Task: estimate the DFT-PBEsol result for a (001)-oriented slab of Ag1 Hf1 Sc1 (approximately 12 Å in thickness, {001}-oriented with respect to the parent tetragonal axes).
Answer: density of states within about 0.2 eV of the Fermi energy 1.678 states/eV per atom